Relaxed structures from a DFT study of interstitial H near the interface of SiO2 on Si(001) (model 2)

They can include metastable forms and reference structures, such as a clean host or a free molecule. Learned potentials proposed many of the starting structures, and made any amorphous part.

A periodic cell (H13O168Si334, net moment 1 μB), relaxed in HSE06:
515
Lattice="12.1738 12.1738 0 -12.1738 12.1738 0 0.0833 -0.0539 29.9199" pbc="T T T"
H -0.084 8.155 0.072
H -0.066 20.335 0.073
Si -3.121 19.12 0.226
Si -3.133 6.948 0.251
Si -5.146 10.747 0.559
Si 7.028 10.743 0.557
Si 4.102 5.252 0.682
O -4.346 7.928 0.708
O 7.84 7.926 0.69
Si 4.093 17.428 0.692
Si -11.242 12.58 0.838
Si 0.931 12.575 0.828
O -3.572 17.746 0.947
O -3.585 5.573 0.968
Si -2.124 3.01 1.117
O 3.873 6.799 1.085
Si -1.033 7.75 1.121
Si -2.13 15.182 1.114
O 3.885 18.978 1.095
Si -1.026 19.925 1.11
Si 0.008 4.102 1.246
O -10.13 11.431 1.175
O 2.042 11.428 1.17
H -8.654 13.403 1.177
H 3.529 13.398 1.165
Si 4.915 13.928 1.244
Si 0.001 16.272 1.24
Si -1.264 11.639 1.282
Si 10.91 11.641 1.286
Si -7.267 13.932 1.251
O 2.981 9.101 1.908
O 2.984 21.279 1.91
Si 7.311 8.842 1.96
Si -4.87 8.853 1.973
Si -6.023 12.228 2.231
Si 6.152 12.223 2.231
Si 1.126 2.339 2.309
Si -3.444 4.589 2.265
Si 1.124 14.51 2.3
Si -3.444 16.769 2.254
Si 3.537 7.653 2.432
Si -7.437 15.937 2.383
Si 4.737 15.932 2.382
Si 3.539 19.833 2.439
Si -0.133 6.071 2.49
Si -1.183 9.654 2.489
Si -9.661 10.567 2.477
Si 2.511 10.565 2.474
Si -2.255 13.321 2.499
Si 9.921 13.323 2.503
Si -0.132 18.244 2.483
Si -1.183 21.825 2.484
Si -6.592 8.015 3.532
Si 5.584 8.007 3.52
Si -3.147 9.2 3.639
Si 9.027 9.193 3.634
Si -7.819 11.502 3.628
Si 4.354 11.498 3.625
Si 6.73 16.448 3.554
Si -5.441 16.452 3.55
Si 2.953 3.01 3.687
Si 1.788 6.681 3.718
Si -4.246 12.841 3.652
Si 7.929 12.838 3.652
Si 2.95 15.179 3.681
Si 1.787 18.855 3.714
Si -1.908 5.464 3.846
Si 0.633 10.226 3.845
Si -1.908 17.638 3.839
Si 0.631 22.399 3.841
Si -0.528 1.819 3.887
Si -0.53 13.991 3.883
Si -6.05 6.133 4.906
Si 6.125 6.131 4.905
Si -7.24 9.727 5.034
Si 4.936 9.718 5.025
Si -3.687 11.004 5.033
Si 8.49 10.998 5.028
Si -8.497 13.346 4.982
Si 3.672 13.342 4.976
Si -4.869 14.658 5.001
Si 7.303 14.655 5.001
Si 2.386 4.841 5.058
Si -2.542 7.363 5.056
Si 0.042 12.113 5.137
Si 2.385 17.013 5.05
Si -2.543 19.532 5.056
Si 0.046 24.285 5.135
Si -1.203 3.66 5.17
Si 1.218 8.433 5.181
Si -1.207 15.834 5.166
Si 1.215 20.608 5.177
Si 4.286 5.485 6.312
Si 4.281 17.66 6.306
Si -4.325 6.717 6.409
Si -0.68 7.896 6.44
Si -9.08 9.107 6.407
Si 3.101 9.099 6.408
Si -5.475 10.374 6.416
Si 6.7 10.362 6.409
Si 10.335 11.546 6.407
Si -1.844 11.55 6.413
Si -10.283 12.746 6.42
Si 1.89 12.745 6.418
Si -6.69 14.012 6.357
Si 5.479 14.009 6.35
Si -3.067 15.216 6.434
Si 9.108 15.215 6.43
Si -4.325 18.883 6.412
Si -0.68 20.068 6.438
Si 0.615 4.279 6.494
Si 0.613 16.451 6.488
Si 3.678 7.277 7.746
Si -6.084 12.198 7.748
Si 6.089 12.19 7.731
Si -7.295 15.842 7.719
Si 4.873 15.841 7.709
Si 3.666 19.455 7.737
Si 1.25 2.407 7.772
Si -3.674 4.888 7.757
Si -0.034 6.1 7.82
Si -4.904 8.542 7.77
Si 7.275 8.536 7.771
Si -1.244 9.738 7.784
Si -9.697 10.932 7.777
Si 2.479 10.927 7.77
Si -2.443 13.378 7.769
Si 9.739 13.375 7.758
Si 1.244 14.579 7.769
Si -3.68 17.055 7.77
Si -0.036 18.271 7.816
Si -1.238 21.91 7.782
Si -0.591 1.789 9.115
Si 3.065 3.049 9.116
Si 1.831 6.726 9.12
Si -6.73 7.937 9.118
Si 5.461 7.922 9.132
Si -3.076 9.132 9.124
Si 9.107 9.126 9.121
Si 0.617 10.343 9.106
Si -7.891 11.589 9.123
Si 4.288 11.579 9.112
Si -4.26 12.771 9.12
Si 7.917 12.761 9.092
Si -0.595 13.961 9.116
Si 3.06 15.221 9.109
Si -5.493 16.433 9.13
Si 6.681 16.443 9.102
Si 1.825 18.903 9.117
Si 0.616 22.519 9.115
Si -1.859 5.474 9.151
Si -1.858 17.644 9.151
Si -6.099 6.118 10.444
Si 7.289 14.579 10.421
Si 2.432 17.059 10.443
Si -1.228 3.614 10.453
Si 2.442 4.886 10.451
Si 6.095 6.109 10.479
Si -2.456 7.33 10.482
Si 1.222 8.55 10.496
Si -7.318 9.772 10.484
Si 4.87 9.767 10.479
Si -3.656 10.956 10.493
Si 8.53 10.957 10.475
Si 0.016 12.14 10.501
Si 12.193 12.147 10.507
Si -8.513 13.394 10.496
Si 3.663 13.385 10.478
Si -4.899 14.576 10.473
Si -1.238 15.782 10.457
Si -2.442 19.501 10.484
Si 1.22 20.723 10.505
Si 0.603 4.265 11.778
Si 4.267 5.497 11.819
Si -4.298 6.753 11.812
Si -0.633 7.956 11.839
Si -5.498 10.389 11.834
Si 6.7 10.382 11.819
Si 5.493 13.997 11.818
Si -3.062 15.14 11.808
Si 9.108 15.138 11.775
Si 0.592 16.44 11.772
Si 4.262 17.674 11.795
Si -4.255 18.909 11.841
Si -9.141 9.209 11.865
Si 3.043 9.203 11.85
Si -1.808 11.502 11.864
Si 10.362 11.517 11.86
Si 1.854 12.745 11.86
Si -10.321 12.756 11.874
Si -6.706 13.987 11.879
Si -0.631 20.128 11.854
Si -3.731 4.829 13.011
Si 1.246 2.46 13.133
Si -0.055 6.088 13.106
Si 3.671 7.356 13.13
Si 1.241 14.628 13.107
Si 4.895 15.845 13.138
Si -3.675 17.003 13.087
Si -0.06 18.253 13.122
Si 3.673 19.523 13.121
Si -4.842 8.616 13.193
Si 7.368 8.617 13.189
Si 6.063 12.174 13.2
Si -2.465 13.309 13.191
Si 9.716 13.33 13.186
Si -7.288 15.855 13.191
Si -1.189 9.725 13.324
Si 2.438 10.953 13.334
Si -6.163 12.142 13.265
Si -1.189 21.919 13.32
Si -9.752 10.967 13.352
Si -1.966 5.441 14.346
Si -0.586 1.833 14.435
Si 1.788 6.765 14.38
Si -0.573 13.97 14.417
Si 1.79 18.931 14.364
Si 3.057 3.069 14.514
Si -6.673 7.974 14.483
Si 5.525 7.976 14.464
Si 3.072 15.234 14.453
Si -5.432 16.448 14.529
Si 6.726 16.437 14.496
Si -1.904 17.594 14.46
Si -4.306 12.688 14.572
Si 7.885 12.705 14.569
Si -3.059 9.168 14.677
Si 9.138 9.184 14.69
Si 4.3 11.577 14.668
Si 0.617 10.347 14.772
Si -7.929 11.53 14.768
Si 0.595 22.555 14.777
Si -1.27 3.664 15.693
Si 2.48 5.003 15.71
Si 2.537 17.166 15.657
Si -5.841 6.206 15.765
Si -2.812 7.095 15.788
Si -4.761 14.604 15.832
Si 7.394 14.613 15.826
Si -1.198 15.756 15.763
Si -5.81 18.414 15.781
Si -2.769 19.3 15.846
Si 5.022 9.702 15.949
Si 3.66 13.493 15.912
Si -0.031 0.202 16.018
Si 1.08 8.329 15.995
Si -0.011 12.324 15.976
Si -8.524 13.501 15.988
Si 1.152 20.538 15.963
Si -7.333 9.572 16.099
Si -3.708 10.975 16.127
Si 8.514 11.018 16.141
O -4.328 6.645 16.384
O -4.305 18.858 16.411
Si 0.368 4.875 16.814
Si 0.619 16.642 16.925
Si 4.247 6.012 16.991
Si -0.71 7.031 16.974
Si 4.219 18.22 16.98
Si 9.34 14.82 17.149
Si -0.686 19.452 17.103
Si -2.062 12.404 17.183
Si -6.581 14.155 17.192
Si 5.55 14.173 17.161
Si -2.804 14.724 17.161
Si 10.106 12.498 17.251
Si 1.805 13.096 17.308
Si 3.201 20.392 17.278
Si -10.423 13.2 17.362
Si -5.457 9.968 17.53
Si 6.775 10.003 17.521
O -0.057 18.011 17.543
Si 2.644 7.604 17.705
O 5.356 15.553 17.997
O -6.734 15.512 18.073
H 2.203 11.973 18.193
O -6.159 13.006 18.25
O 0.501 4.144 18.281
H 1.75 6.531 18.269
H -10.067 12.083 18.271
O 5.898 13.039 18.26
Si 1.5 15.178 18.491
O -0.822 20.198 18.526
O -3.06 3.429 18.597
Si 4.356 4.395 18.639
O -0.848 7.389 18.575
O -3.01 15.448 18.639
Si 4.304 16.597 18.643
Si 1.508 2.973 18.769
O -1.629 9.905 18.755
O 2.995 3.577 18.928
O 2.995 20.65 18.893
O 3.029 8.506 19.028
Si -6.221 11.597 19.019
Si 6.005 11.621 19.008
O 2.943 15.78 18.969
O 10.028 10.164 19.118
Si -1.535 11.456 19.23
Si -4.86 8.423 19.33
Si 7.298 8.429 19.336
O -3.29 7.969 19.367
Si -1.742 8.434 19.409
Si 10.518 11.675 19.406
O -3.322 20.076 19.428
O -5.844 7.12 19.472
O 6.294 7.147 19.498
Si -1.884 20.817 19.543
O -7.721 11.416 19.615
O 4.559 11.276 19.655
O -0.04 11.771 19.8
O 0.594 15.102 19.829
O -0.098 23.942 19.882
O 4.911 4.955 20.048
O 4.915 17.122 20.043
O 0.959 2.648 20.243
Si -3.145 3.208 20.202
O 7.066 11.752 20.224
Si -3.186 15.222 20.235
O -5.217 11.622 20.29
O -2.578 11.729 20.443
H 7.06 9.266 20.533
O -4.095 13.922 20.485
O 8.016 14.164 20.491
Si 2.973 20.471 20.505
Si 5.453 6.346 20.649
Si 3.004 8.279 20.639
H -5.1 9.205 20.56
Si 5.449 18.531 20.618
O -1.661 2.827 20.717
O 9.645 12.164 20.68
O 2.379 12.132 20.832
O -1.085 8.561 20.87
O -9.874 12.195 20.916
O -1.759 14.911 20.906
O -3.747 4.464 21.039
Si 3.706 11.216 21.018
Si -8.542 11.268 20.998
Si -3.97 12.385 20.958
Si 8.139 12.646 21.018
O -3.863 16.488 20.985
O 4.147 19.442 20.978
O 1.491 20.032 20.989
O -1.153 20.803 20.971
O 4.172 7.241 21.09
O 1.531 7.807 21.099
O -8.915 9.718 21.197
Si 0.797 12.072 21.16
Si -0.187 14.88 21.21
O 3.297 9.694 21.337
Si -11.454 12.068 21.26
Si -0.197 2.63 21.359
Si 0.052 20.035 21.735
O -0.451 6.297 21.848
Si 0.053 7.827 21.753
O 0.276 13.454 21.805
O -0.439 18.5 21.803
O -5.772 5.954 21.874
O -5.753 18.095 21.881
O 0.042 1.165 22.009
O 0.589 10.9 22.222
O -7.615 11.69 22.244
O 4.615 11.713 22.247
O 0.124 15.988 22.321
Si -4.779 16.857 22.28
Si 7.427 16.935 22.298
O 0.624 23.002 22.261
H -4.028 12.259 22.414
O -0.009 3.755 22.48
H 7.915 12.536 22.46
O -5.587 15.519 22.722
O 6.647 15.571 22.725
Si -0.187 5.248 23.033
Si -0.157 17.429 22.964
O 0.049 8.592 23.19
O 0.098 20.719 23.214
Si 0.028 10.177 23.535
O -3.905 5.209 23.612
O -3.899 17.3 23.569
Si 0.04 22.3 23.573
O 1.163 5.736 23.746
O 1.155 17.931 23.735
O -1.466 10.741 23.803
O 10.716 10.694 23.814
Si -7.573 12.155 23.783
Si 4.634 12.184 23.785
O -7.206 13.719 23.779
O 5.008 13.746 23.752
O -1.352 17.452 24.032
O -1.357 5.363 24.123
Si -6.052 14.785 24.089
Si 6.153 14.82 24.076
O -9.027 11.885 24.436
O 3.173 11.915 24.423
O -6.457 11.376 24.635
Si -2.733 16.929 24.633
Si -2.744 4.797 24.67
O 5.731 11.402 24.658
O -2.588 3.185 24.766
O 0.99 10.486 24.805
O -3.966 10.619 24.805
O 8.217 10.636 24.799
O -4.822 14.017 24.823
O 7.367 14.046 24.829
O -2.587 15.323 24.787
O 0.976 22.621 24.86
O 3.253 5.2 25.033
O 5.615 6.353 24.951
O -5.85 8.867 24.992
O 6.337 8.878 24.974
Si -2.445 11.076 25.045
Si 9.739 11.086 25.039
O 5.51 15.929 25.044
O 3.235 17.37 25.027
O 5.592 18.535 24.962
O -6.665 15.913 25.056
Si 1.672 5.382 25.221
O 9.685 12.706 25.217
Si 1.655 17.567 25.21
O -2.508 12.688 25.258
Si -5.447 10.379 25.377
Si 6.74 10.387 25.376
Si 4.767 5.087 25.491
Si -9.795 10.951 25.497
Si 2.387 10.975 25.468
Si -3.333 14.066 25.467
Si 8.866 14.087 25.451
Si 4.749 17.262 25.49
O 0.999 3.963 25.656
O 0.973 16.153 25.65
Si -6.143 7.589 25.911
Si 6.045 7.594 25.89
O -8.869 9.693 25.909
O 3.3 9.707 25.887
O -3.002 5.446 26.128
O -2.989 17.628 26.075
O 1.295 6.607 26.215
O -1.856 10.157 26.234
O 1.288 18.794 26.206
O 10.31 10.191 26.254
O -9.268 14.586 26.631
O 2.9 14.606 26.576
O -4.811 19.401 26.745
Si 1.379 2.894 26.817
O -4.827 7.221 26.767
Si 1.374 15.076 26.797
O 0.444 1.549 26.858
O 4.841 7.899 26.92
O -10.052 11.736 26.881
O 2.117 11.75 26.855
O 0.437 13.732 26.851
O -7.338 7.89 26.954
O -5.514 10.543 27.004
O 6.678 10.533 27.005
O -3.43 14.371 27.047
O 8.792 14.377 27.035
O 4.764 5.141 27.106
O 4.743 17.306 27.105
H -8.546 14.831 27.215
H 3.616 14.8 27.186
Si -3.922 6.012 27.326
Si -8.454 8.985 27.311
Si 3.724 8.993 27.284
Si -3.9 18.187 27.29
O -0.152 8.494 27.512
O -0.162 20.672 27.509
Si 1.095 7.424 27.599
Si -1.046 9.862 27.587
Si 1.082 19.599 27.597
Si -1.049 22.044 27.597
Si -11.275 12.391 27.695
Si 0.893 12.394 27.677
O -4.858 16.972 27.791
O 7.294 16.965 27.811
O 2.425 8.293 27.935
O -0.174 11.199 27.863
O -0.17 23.373 27.889
O 2.413 20.462 27.953
O -6.743 15.082 28.108
O 5.407 15.074 28.104
O 1.136 3.685 28.188
O 1.163 15.852 28.182
Si -6.395 16.671 28.166
Si 5.754 16.663 28.168
O -7.759 10.035 28.342
O 4.421 10.037 28.32
O -6.698 12.455 28.3
O 5.486 12.45 28.292
Si -6.353 10.86 28.381
Si 5.83 10.855 28.375
O -2.885 12.322 28.534
O 9.289 12.325 28.535
O -3.033 18.761 28.538
O -3.051 6.59 28.566
Si -3.314 13.88 28.564
Si 8.873 13.887 28.554
O 0.917 6.278 28.747
O 0.894 18.443 28.733
O -2.168 9.783 28.776
O -2.171 21.957 28.786
Si -6.327 13.834 29.067
Si 5.85 13.832 29.058
O -10.896 12.896 29.188
O 1.276 12.886 29.175
Si 1.299 4.793 29.327
O -4.734 13.96 29.321
O 7.443 13.979 29.291
Si 1.289 16.964 29.322
O -2.322 2.65 29.431
O -2.329 14.823 29.427
Si -2.779 11.083 29.608
Si 9.394 11.088 29.611
O -6.7 17.299 29.613
O 5.454 17.291 29.614
O 2.864 4.733 29.79
O 2.845 16.924 29.81
